Computed values

crystal  space group  method  avg. distance from Pd to its 5 NNs [Å]
Ca2Mg4PdPt3  Amm2  r2SCAN  2.658